1. kawazulite (Bi2Te2Se), under uniaxial strain of +4.5% in the [11-20] direction: HSE06+D3 computed band gap Eg 0.4 eV; vs expt.: Bi2Te2Se (R-3m): band gap = 0.3 eV (n-type)
2. V2ZrSeS5 (space group Cm, No. 8): PBEsol+SOC computed band gap Eg 0.0 eV
3. cubic In2O3: r2SCAN computed band gap Eg 1.6 eV; vs expt.: band gap = 2.8 eV (cubic)
4. C4H6N2Te2Si (space group Pmmn, No. 59), at a pressure of 1 GPa: rMS-RPBEl computed band gap Eg 2.8 eV